Pt2AgIrCu4Al12 in Cm, monoclinic by r²SCAN (remark: doubtful: it includes the strain energy of another functional's geometry) → PtAgCu2Al6–PtIrCu2Al6 mixing energy (P3m1 endmembers as reference) -8.609 meV per atom